Calculated properties

[r2SCAN] Gd2NF2 in P-3m1: atomic volume = 14.7 A^3/atom